First-principles data

[PBEsol] CoAg2Cu [Pmm2, no. 25], at 3 GPa: net spin moment = 0.39 μB/atom
[LDA] CuMn2AsSe4 [Cm, no. 8]: net spin moment = 0.00 μB/atom
[PBE] SrCo3P [P4/nmm, no. 129]: net spin moment = 0.00 μB/atom
[r2SCAN] Co6PtNi [P-6m2, no. 187]: net spin moment = 1.49 μB/atom
[PBE+U] MnO2 [P42nm, no. 102]: net spin moment = 0.00 μB/atom
[PBE] HfTa3Cr2C6 [C2, no. 5], ferromagnetic order: net spin moment = 0.34 μB/atom
[PBE] BaNbMnSb2 [I-4m2], on the lattice of BaNbMnAs2: net spin moment = 0.40 μB/atom
[PBE] rutile VO2 [P42/mnm, no. 136], (001) in-plane biaxial strain of -2.4%: net spin moment = 0.33 μB/atom
[PBE] VNbO4 [Pmma, no. 51], [010] axis strained uniaxially by +1.5%: net spin moment = 0.27 μB/atom
[PBE+U] La2MnHfO6 [P4/mmm]: net spin moment = 0.46 μB/atom
[PBEsol] Hf2VTiN4 [Cmmm, no. 65], keeping the Hf2ZrTiN4 lattice: net spin moment = 0.13 μB/atom
[RPBE] Cu7MnAs4 [P-42m], at 1 GPa: net spin moment = 0.23 μB/atom